DFT results

At the HSE06 on r2SCAN geometries level, a Zn atom (bonded to 4 O; to 5 O without the defect; 3.72 Å from the defect) at an O vacancy (charge +2; the missing O was bonded to 2 In and 2 Zn; nearest metals In at 2.2 Å, Zn at 2.5 Å, Zn at 2.5 Å, In at 2.7 Å and In at 3.2 Å) in amorphous indium zinc oxide with an atomic In:Zn ratio of 1:3 (remark: such values missed their lab check; a learned potential made the glass) shows a ⁶⁷Zn quadrupole coupling C_Q (eQV_zz/h) of -13.3 MHz.
According to r2SCAN+rVV10//rev-vdW-DF2, the reaction Ni(tmeda)Cl2* → Ni(tmeda)Cl* + Cl* on Ni-terminated δ-Ni2Si(100) (axes b < a < c) (tmeda: tetramethylethylenediamine) (remark: this method puts whole depositions too far uphill; may be bound too weakly, as this method favours another spin) has a ΔE_rxn (species adsorbed separately) of -1.44 eV.
According to r2SCAN+rVV10, a Pca2_1 HfO2 (001) slab in vacuum (4 cation layers) (polar axis c, with 2 H2O taken up on each face per 26 Å² cell) (remark: not checked against measurements; includes the effect of the field from its faces' net charge; it may have no barrier to the lower form; only metastable) has a half the slab's total excess 2D stress along the 5.01 Å lattice vector (tensile positive) of -2.91 N/m, an excess in-plane normal force per unit width per face perpendicular to the 5.01 Å cell edge (positive in tension) of -2.79 N/m and an absolute in-plane excess shear stress per surface parallel to the 5.01 Å cell edge of 0.11 N/m.
At the LAK level, interstitial H in a stack of monoclinic HfO2(010) between TiN(001) electrodes with 7.5 more O per nm² (2.1 Å from the electrode's outer plane at interface 1, 9.4×10¹³ per cm²) (remark: one site in one model; not checked against measurements) shows a formation energy with the electron reservoir at the electrode Fermi level and H2 molecules as the atomic reservoir of -0.33 eV.
According to ωB97X-D3(BJ), gaseous AsH(vinyl)⁺ (singlet, cation of: hydrido(vinyl)arsenic) has an As Hirshfeld charge of 0.63 e, a Hirshfeld net atomic charge of the lone H substituent at the central As of 0.05 e and a vinyl group Hirshfeld charge of 0.32 e.
According to r2SCAN, near-interfacial V_O defect with one H atom added, a-HfO2 on a-InGaZn4O7 (0.2 Å into the amorphous HfO2 from interface 1) (remark: one site in one model; one charge is only metastable; the passivant doesn't stay bonded at the defect; includes a wider rearrangement of the stack; the same calculation in HSE06 missed its lab check) has a +3/+1 trap level above the valence band edge of amorphous InGaZn4O7 of 2.42 eV.
At the r2SCAN-D4//ωB97X-D3(BJ) level, the gas-phase dissociative ionization e⁻ + Ru(CO)4(NMe3) → Ru(CO)4 + NMe3⁺ + 2 e⁻ (remark: not checked against measurements) shows a 0 K thermochemical threshold energy of 8.57 eV.
According to r2SCAN+rVV10, the silicon (110) surface, fully hydrogen-terminated with one H per top Si atom, after adsorbing 2.4 HCl per nm² (1.25 nm² cell) (remark: a rebuilt layer, which a real surface needn't reach; this method missed its lab check on level shifts) has a change in the vacuum level from the unmodified surface, with potentials aligned deep in the slab of 0.33 eV.
At the r2SCAN+rVV10 level, monoclinic (P21/c) ZrO2 with Ge on 12.5% of the cation sites, with the dopants filling adjacent cation planes in turn, normal to the polar phase's b axis (stress-free, Zr28Ge4O64 cell) (remark: the monoclinic phase is strongly distorted) shows an effective coordination number (ECN) of Ge of 4.9, a mean Ge bond length of 1.860 Å, an effective coordination number (ECN) of Zr of 6.5, a mean Zr bond length of 2.131 Å, an effective coordination number (ECN) of O of 3.1 and a mean O bond length of 2.085 Å.
At the PBEsol at r2SCAN's lattice level, H_i–Hf_Al in sapphire (Al2O3) (charge 0, C3 symmetry) shows a d(H–Hf) at the defect of 1.736 Å.
At the rev-vdW-DF2 level, decomposition of adsorbed Al(CH3)3 to adsorbed Al(CH3)2 and adsorbed CH3 on Al/Ni-terminated NiAl(110) shows a d(Al–C) at the transition state for the bond being cleaved of 2.90 Å, a TS imaginary mode frequency with a frozen slab (absolute value) of 83 cm^-1, a net Bader charge on the adsorbate in the activated complex of 0.09 e and an E_ZPE(TS) − E_ZPE(IS) of -0.03 eV.
At the ωB97X-D3(BJ) level, gaseous SiMe3(OMe) (name: methoxytrimethylsilane) shows a minimum Si–C distance between central atom and ligand of 1.861 Å, a longest Si(center)–C(ligand) distance of 1.871 Å, a R_Si–O of 1.659 Å, a smallest angle subtended at silicon by two bonded carbon atoms of 109 degrees, a largest C–Si–C bond angle of 111 degrees and a min ∠C-Si-O of 105 degrees.
At the HSE06 level, Cl-decorated O vacancy near the interface of amorphous SiO2 on amorphous InGaZnO4 (interface model 2) (6.6 Å into the amorphous InGaZnO4 from interface 1) (remark: one site in one model; not checked against measurements) shows an energy required to remove the Cl atom to a free neutral atom at fixed defect charge +1 of 4.22 eV and an Eb(Cl) at EF = EC of a-InGaZnO4 (vs. free Cl atom, Eb > 0 means bound) of 3.57 eV.
According to r2SCAN, an O atom (bonded to 2 In, 1 Ga and 1 Zn; 3.81 Å from the defect) at an O vacancy (charge +2; the missing O was bonded to 2 In and 2 Zn; nearest metals In at 2.4 Å, Zn at 2.4 Å, Zn at 2.5 Å, In at 2.7 Å and Ga at 3.4 Å) in amorphous InGaZnO4 of low density (5.24 g/cm³) (remark: such values missed their lab check; a learned potential made the glass) has a nuclear quadrupole coupling constant C_Q of ¹⁷O of -2.39 MHz and an electric field gradient asymmetry parameter of 0.67.
At the RPBE ΔSCF on r2SCAN+rVV10 geometries level, a Hf atom (bonded to 4 Cl, and to O of the surface) of intact adsorbed HfCl4 on O-precovered Ru(0001) (0.25 ML, hcp sites, 2×2) (coverage 0.99 per nm²) (remark: its lab check passed, but had no case like this; its calibration, in a metal, may not carry over; less sure for a transition metal in a compound) shows a Hf 4f7/2 binding energy (referenced to the Fermi level, calibrated to one measured line) of 16.04 eV.
At the binary-encounter-Bethe (BEB) theory on Hartree-Fock orbitals with an ωB97M-V threshold level, gaseous CoI (name: cobalt monoiodide) (remark: not checked against measurements; Hartree-Fock's electronic state may differ from DFT's) shows a Maxwellian electron-impact ionization rate coefficient at Te = 2 eV of 6.6e-16 m³/s, a Maxwellian electron-impact ionization rate coefficient at Te = 3 eV of 4.2e-15 m³/s, a Maxwellian electron-impact ionization rate coefficient at Te = 5 eV of 2.1e-14 m³/s and a Maxwellian electron-impact ionization rate coefficient at Te = 10 eV of 8.4e-14 m³/s.
According to HSE06-D3(BJ)//r2SCAN+rVV10, the reaction In(acac)2* + F* + Hacac(g) → In(acac)3* + HF(g) at a top In atom (originally bonded to 3 O and 3 F) on fluorinated bixbyite In2O3(111) with 3.4 F/nm² (1.78 nm² cell) (remark: not checked against measurements; a state may be metastable) has a reaction energy of the ligand uptake step of 0.50 eV.
At the HSE06 level, F_O in LiNbO3-type LiTaO3 (remark: a further charge may be stable; this method missed its lab check) shows a q_max (stable charge states) of 1 e and a lower end of the stable charge-state range of 0.00 e.
According to transition-state theory on PBE0-D3(BJ), the gas-phase reaction Zn(NMe2)2 → ZnH(NMe2) + MeN=CH2 (remark: not checked against measurements) has a common logarithm of the unimolecular rate coefficient in the high-pressure limit (s⁻¹), 200 °C of -5.7, a common logarithm of the unimolecular rate coefficient in the high-pressure limit (s⁻¹), 300 °C of -2.3 and a common logarithm of the unimolecular rate coefficient in the high-pressure limit (s⁻¹), 400 °C of 0.1.
At the r2SCAN with semicore states level, a Zn atom (bonded to 4 O at 1.95 to 1.98 Å) in amorphous oxide with a metal composition of In:Ga:Zn = 1:2:1 (defect-free, quenched sample 1) (remark: such values missed their lab check; a learned potential made the glass) shows a ⁶⁷Zn quadrupole coupling C_Q (eQV_zz/h) of -7.2 MHz.
According to rev-vdW-DF2 on r2SCAN+rVV10 geometries, one Mo atom on free-standing monolayer 1H-MoS2 with a vacancy of one Mo and three of its S neighbours (cut from the upper face) (remark: the same calculation in r2SCAN+rVV10 missed its lab check) has a −ΔE_ads at the most stable site, relative to the free atom of 7.85 eV and an energy at the most stable site relative to an adatom on the pristine sheet of -6.15 eV.
At the B2GP-PLYP-D3(BJ)//ωB97X-D3(BJ) level, the gas-phase ion-pair formation e⁻ + GaH3(thf) → GaH3⁻ + THF⁺ + e⁻ (thf: tetrahydrofuran) (remark: not checked against measurements) shows a 0 K thermochemical threshold energy of 9.86 eV.
According to r2SCAN+rVV10, one Pd atom on free-standing monolayer 1T-TiS2 with one S vacancy in the upper face (where it lands from above) has a Bader effective charge of Pd, positive for electron loss of -0.47 e, a m_Hirshfeld(Pd) of 0.00 μ_B, a M_tot of 0 μ_B and a nearest-neighbor Pd–Ti distance of 2.56 Å.
At the optB88-vdW//rev-vdW-DF2 level, O2 adsorbed on CoSi2(110) exposing both Co and Si atoms (remark: the same calculation in rev-vdW-DF2 missed its lab check) shows an E_ads (negative if bound) of -3.17 eV and a formation energy with H2O(g) and H2(g) as reference states of 1.60 eV.